First-principles data

- SrIr₂B₂ (space group Fddd, No. 70), r2SCAN-relaxed structure, a < b < c: LAK areal ballistic conductance for transport normal to the (111) plane 0.177 ×10¹⁵ S/m²
- K₂Hg₇ (space group P-3m1, No. 164), r2SCAN-relaxed structure: PBEsol areal ballistic conductance for transport normal to the (0001) plane 0.292 ×10¹⁵ S/m², areal ballistic conductance for transport normal to the (10-10) plane 0.312 ×10¹⁵ S/m², areal ballistic conductance for transport normal to the (11-20) plane 0.320 ×10¹⁵ S/m², areal ballistic conductance for transport normal to the (10-11) plane 0.324 ×10¹⁵ S/m²
- CsCl-type ScAu, r2SCAN-relaxed structure: LAK (remark: the lattice has imaginary phonons at 295 K in one or more functionals) areal ballistic conductance for transport normal to the (001) plane 0.686 ×10¹⁵ S/m², areal ballistic conductance for transport normal to the (110) plane 0.796 ×10¹⁵ S/m², areal ballistic conductance for transport normal to the (111) plane 0.863 ×10¹⁵ S/m²
- Heusler MgNi₂In (space group Fm-3m, No. 225): r2SCAN (remark: not checked against measurements) areal ballistic conductance for transport normal to the (001) plane 0.962 ×10¹⁵ S/m², areal ballistic conductance for transport normal to the (110) plane 0.987 ×10¹⁵ S/m², areal ballistic conductance for transport normal to the (111) plane 1.03 ×10¹⁵ S/m², orientation-averaged ballistic conductance per unit area 0.991 ×10¹⁵ S/m²
- Lu₃Cu₄Ge₄ (space group Immm, No. 71), r2SCAN-relaxed structure, a < b < c: PBEsol areal ballistic conductance for transport normal to the (001) plane 0.200 ×10¹⁵ S/m², areal ballistic conductance for transport normal to the (100) plane 0.318 ×10¹⁵ S/m², areal ballistic conductance for transport normal to the (010) plane 0.234 ×10¹⁵ S/m², areal ballistic conductance for transport normal to the (110) plane 0.311 ×10¹⁵ S/m², areal ballistic conductance for transport normal to the (101) plane 0.312 ×10¹⁵ S/m², areal ballistic conductance for transport normal to the (011) plane 0.239 ×10¹⁵ S/m²
- CaBe2Ge2-type LaPt₂Ge₂, r2SCAN-relaxed structure: r2SCAN areal ballistic conductance for transport normal to the (001) plane 0.242 ×10¹⁵ S/m², areal ballistic conductance for transport normal to the (100) plane 0.662 ×10¹⁵ S/m², areal ballistic conductance for transport normal to the (110) plane 0.658 ×10¹⁵ S/m², areal ballistic conductance for transport normal to the (101) plane 0.615 ×10¹⁵ S/m², areal ballistic conductance for transport normal to the (111) plane 0.631 ×10¹⁵ S/m²
- Zr₆CuBi₂ (space group P-62m, No. 189), r2SCAN-relaxed structure: r²SCAN with spin–orbit coupling areal ballistic conductance for transport normal to the (0001) plane 0.627 ×10¹⁵ S/m², areal ballistic conductance for transport normal to the (10-10) plane 0.198 ×10¹⁵ S/m², areal ballistic conductance for transport normal to the (11-20) plane 0.197 ×10¹⁵ S/m², areal ballistic conductance for transport normal to the (10-11) plane 0.559 ×10¹⁵ S/m²
- LiAg₂Ge (space group Fm-3m, No. 225), r2SCAN-relaxed structure: HSE06 areal ballistic conductance for transport normal to the (001) plane 0.647 ×10¹⁵ S/m², areal ballistic conductance for transport normal to the (110) plane 0.639 ×10¹⁵ S/m², areal ballistic conductance for transport normal to the (111) plane 0.646 ×10¹⁵ S/m²
- Hf₃As₂ (space group Pnma, No. 62), r2SCAN-relaxed structure, b < c < a: LAK areal ballistic conductance for transport normal to the (001) plane 0.247 ×10¹⁵ S/m², areal ballistic conductance for transport normal to the (100) plane 0.219 ×10¹⁵ S/m², areal ballistic conductance for transport normal to the (010) plane 0.214 ×10¹⁵ S/m², areal ballistic conductance for transport normal to the (110) plane 0.215 ×10¹⁵ S/m², areal ballistic conductance for transport normal to the (101) plane 0.233 ×10¹⁵ S/m², areal ballistic conductance for transport normal to the (011) plane 0.222 ×10¹⁵ S/m²
- D019 MgCd3 (space group P63/mmc), r2SCAN structure: PBEsol areal ballistic conductance for transport normal to the (0001) plane 0.639 ×10¹⁵ S/m², areal ballistic conductance for transport normal to the (10-10) plane 0.622 ×10¹⁵ S/m², areal ballistic conductance for transport normal to the (11-20) plane 0.634 ×10¹⁵ S/m², areal ballistic conductance for transport normal to the (10-11) plane 0.652 ×10¹⁵ S/m²
- Nb₂CAs MAX phase (space group P6₃/mmc, No. 194), r2SCAN-relaxed structure: r²SCAN with spin–orbit coupling areal ballistic conductance for transport normal to the (0001) plane 0.626 ×10¹⁵ S/m², areal ballistic conductance for transport normal to the (10-10) plane 0.551 ×10¹⁵ S/m², areal ballistic conductance for transport normal to the (11-20) plane 0.553 ×10¹⁵ S/m², areal ballistic conductance for transport normal to the (10-11) plane 0.561 ×10¹⁵ S/m²
- NaAuGe (space group Imm2, No. 44), r2SCAN-relaxed structure, a < b < c: HSE06 areal ballistic conductance for transport normal to the (111) plane 0.433 ×10¹⁵ S/m²
- YIr2Si2 (space group I4/mmm): RPBE (remark: not checked against measurements) areal ballistic conductance for transport normal to the (001) plane 0.547 ×10¹⁵ S/m², areal ballistic conductance for transport normal to the (100) plane 0.387 ×10¹⁵ S/m², areal ballistic conductance for transport normal to the (110) plane 0.372 ×10¹⁵ S/m², areal ballistic conductance for transport normal to the (101) plane 0.415 ×10¹⁵ S/m², areal ballistic conductance for transport normal to the (111) plane 0.398 ×10¹⁵ S/m², orientation-averaged ballistic conductance per unit area 0.444 ×10¹⁵ S/m²
- PbNb₃S₆ (space group P6₃/mcm, No. 193), r2SCAN-relaxed structure: r2SCAN areal ballistic conductance for transport normal to the (0001) plane 0.0496 ×10¹⁵ S/m², areal ballistic conductance for transport normal to the (10-10) plane 0.243 ×10¹⁵ S/m², areal ballistic conductance for transport normal to the (11-20) plane 0.243 ×10¹⁵ S/m², areal ballistic conductance for transport normal to the (10-11) plane 0.230 ×10¹⁵ S/m²
- Y₂Al (space group Pnma, No. 62), after r2SCAN structural relaxation, unit cell with b < a < c: r2SCAN areal ballistic conductance for transport normal to the (111) plane 0.292 ×10¹⁵ S/m²
- Ti₂PbC MAX phase, r2SCAN-relaxed structure: HSE06 areal ballistic conductance for transport normal to the (0001) plane 0.279 ×10¹⁵ S/m², areal ballistic conductance for transport normal to the (10-10) plane 0.698 ×10¹⁵ S/m², areal ballistic conductance for transport normal to the (11-20) plane 0.695 ×10¹⁵ S/m², areal ballistic conductance for transport normal to the (10-11) plane 0.692 ×10¹⁵ S/m²